DFT results

r²SCAN gives InGe4SeI2 (P-3m1) (element: Ge) an average Ge 3d5/2 screening shift of 0.19 eV.